wurtzite AlN (P63mc), Li on Al's site, charge +1, spin 3/2, about C3v symmetry by DD-PBE0 on HSE06 geometries → total aluminum spin population 0.00 electrons, total lithium spin population 0.13 electrons, total nitrogen spin population 2.87 electrons
θ-Al₂O₃, Al-site vacancy complexed with a Ga atom occupying an Al lattice site, defect charge -2, S = 1/2, Al positions (4 × O, d_avg = 1.77 Å) and (4 × O, d_avg = 1.77 Å), ~C1 point symmetry by hybrid DFT (HSE06) → total aluminum spin population -0.01 electrons, total gallium spin population 0.00 electrons, total oxygen spin population 1.01 electrons